Within r2SCAN+rVV10, a surface Si atom (bonded to 4 Ti and 2 Si, and to Si of the adsorbate; level with the adsorbate-free surface's top heavy atom) beside reacted Si2H6 (split into 2 × SiH3 (on Si and Ti)) on clean C54 TiSi2(001) surface (coverage 0.64 per nm²) (remark: the thin slab distorts; the surface is metastable, as it has a lower form; other products may be lower) is found to have a smallest bonded Si–Ti distance of 2.53 Å, a longest Si–Ti bond length of 2.94 Å, a shortest Si-Si bond distance of 2.54 Å, a Si-Si bond length (max) of 2.57 Å and a surface–adsorbate Si–Si bond distance of 2.34 Å.